First-principles data

| Crystal | Space group | Case | Functional | ΔV/V0 [%] |
|---|---|---|---|---|
| Ge4Ni2TiZr | P4mm | under 5 GPa | DFT (r2SCAN) | -3.495 |